Calculated properties

compound	symmetry	case	functional	remark	result
BaSrCuP2	Cmc21, No. 36	(001) plane strained biaxially by +2%, remaining dimensions unchanged	GGA-PBEsol	-	DOS near EF (about ±0.2 eV) 0.620 states/eV per atom; E_strained − E_unstrained 6.725 meV per atom; mean in-plane stress σ∥ (positive = tensile) 2.076 GPa
LaBaO2Br	I4mm, No. 107	-	SevenNet-l3i5+D3(BJ) (machine-learned potential)	-	elastic tensor component C11 87.95 GPa; elastic tensor component C12 28.92 GPa; elastic tensor component C13 17.51 GPa; elastic tensor component C33 47.95 GPa; elastic tensor component C44 -5.67 GPa
Rb3AgNa2Li2Te4	Fmm2	-	PET-OMat-S (machine-learned potential)	-	E_f -0.83 eV/atom
ordered GaCl0.5Br2.5	Pm, No. 6	-	evGW0@r²SCAN	doubtful: differences from other cells or methods may come from unequal k-meshes, smearings or other settings	computed lowest direct bandgap 6.826 eV
CaNi2GeSi	P4/nmm	-	HISS	-	min. optical phonon freq. at Γ (imag. as negative) 89.27 1/cm
Ba4PbSeI2	P2/m	-1.5% biaxial strain in the (001) plane	r²SCAN	-	E_strained − E_unstrained 2.744 meV per atom; mean in-plane stress σ∥ (positive = tensile) -0.610 GPa
Re3Pt	Pm-3m	-	GGA-PBEsol	-	E_f -0.06 eV/atom
VAu2	Immm, No. 71	in the unit cell of TaAu2	GGA-PBEsol	-	total magnetic moment per atom 0.11 μB per atom
Sn2TiSe3Te3	Cm, No. 8	-	r²SCAN+rVV10	-	DOS near EF (about ±0.2 eV) 0.261 states/eV per atom
Rh2Al3	I4/mmm, No. 139	-	PET-OMAD-S (machine-learned potential)	-	V/N 13.6 Å³/atom
ordered Cd0.6Hg0.4S	Imm2, No. 44	biaxially strained by -0.75% in the (001) plane	HSE	-	a-axis lattice constant 4.146 Å; b 20.71 Å; unit cell dimension c 5.973 Å; density 5.818 g/cm3; ⟨dNN⟩ 2.550 Å; shortest S–neighbor distance in the first coordination shell 2.547 Å
In2GeTe4	I-4m2, No. 119	-	LDA	-	DOS near EF (about ±0.2 eV) 0.630 states/eV per atom
Ga2SbBi	P-4m2, No. 115	-	rSCAN	doubtful: it includes the strain energy of another functional's geometry	E_f -0.14 eV/atom
SrNiCuAu	Pm, No. 6	biaxially strained by +1% in the (100) plane	SCAN	-	DOS near EF (about ±0.2 eV) 0.473 states/eV per atom
L10 CoPt	P4/mmm	-	PBEsol+DMFT	-	highest long-lived on-site d-electron moment in the paramagnetic (PM) phase 1.214 μB; instantaneous d-shell moment (maximum over sites) 1.778 μB; quasiparticle mass enhancement 2.711
C18H4F4N4S4	P-1, No. 2	-	HSE06+D3	-	computed E_gap 2.01 eV
Ba2SrTi3O9	Cm, No. 8	+3% shear, axes [001] and [100]	PET-OMat-S+D3(BJ) (machine-learned potential)	-	E_strained − E_unstrained 2.175 meV per atom; tangential stress 2.348 GPa
Zn5HgS6	P1, No. 1	-	GGA-PBEsol	-	electron effective mass m* 0.13 m_0
scheelite-type BaWO4	I41/a, No. 88	starting from the I41/a structure	GGA-PBEsol	-	shear modulus (VRH average) 25.17 GPa; polycrystalline Young's modulus (Hill) 66.64 GPa; elastic tensor component C11 98.03 GPa; elastic tensor component C12 59.42 GPa; elastic tensor component C13 43.84 GPa
Ti6PdSn	P-3, No. 147	-	HSE	doubtful: it includes the strain energy of another functional's geometry	ΔE vs. Pm-3 order -16.88 meV per atom
NiAgRu6	P2/m, No. 10	-	GGA-PBEsol	-	⟨dNN⟩ (Ni site, 12-fold coordination) 2.683 Å
C12H16CdN2S8	C2/m, No. 12	biaxially strained by +0.8% in the (010) plane	HSE06+D3(BJ)	doubtful	harmonic mean of the directional hole effective masses 2.954 m_0
Ba2ZnF6	I4/mmm, No. 139	biaxially strained by -2% in the (110) plane	HSE	-	computed lowest direct bandgap 8.008 eV; E_strained − E_unstrained 3.722 meV per atom; mean in-plane stress σ∥ (positive = tensile) -1.731 GPa
C8H6Br2N2	Pca21, No. 29	-	rVV10	-	V/N 11.7 Å³/atom
Pd4AuCuSn2	Pmmm, No. 47	biaxially strained by -1.5% in the (001) plane	GGA-PBEsol	-	DOS near EF (about ±0.2 eV) 0.559 states/eV per atom; E_strained − E_unstrained 3.779 meV per atom; mean in-plane stress σ∥ (positive = tensile) -2.693 GPa
C6H6Br2N2O	P-1, No. 2	-	LDA	doubtful	electron effective mass m* 5.73 m_0
GeAsSe	Pnna, No. 52	(001) plane strained biaxially by +2.25%, remaining dimensions unchanged	rev-vdW-DF2	doubtful	harmonic mean of the directional hole effective masses 0.930 m_0
PdCl2	Pa-3, No. 205	-	LDA	-	computed E_gap 0.00 eV
Nb5Mo	P4/mmm, No. 123	-	HSE	-	DOS near EF (about ±0.2 eV) 0.919 states/eV per atom
Cu2CdGeTe4	I-42m	+3% shear strain between [110] and [001]	CAM-B3LYP	-	computed lowest direct bandgap 2.864 eV
UNTe	P4/nmm	-	rVV10	-	E_f -1.36 eV/atom
V2MoS8	Cmm2, No. 35	-	GGA-PBEsol	-	DOS near EF (about ±0.4 eV) 0.375 states/eV per atom